| Compound | Case | Theory | Remark | Distance between the H and C atoms of the bond being made [Å] | BO_Mayer(H–C) of the forming bond |
|---|---|---|---|---|---|
| transition state of the gas-phase reaction RuCp2 + Si(OH)(NH2)3 → Ru(OSi(NH2)3)Cp + CpH | singlet path; second reactant: a molecular model of a silanol on nitride; surface modeled: silicon nitride | ωB97X-D3(BJ) | another of the model's groups binds in the highest saddle, which may lie too low | 1.38 | 0.52 |